Computed values

Al$_6$P$_2$AsSb$_3$ (P3m1), lattice fixed to that of Ga$_6$P$_2$AsSb$_3$ / SevenNet-l3i5 (machine-learned potential) / lowest optical phonon at the zone centre (negative if imaginary) 35.28 cm⁻¹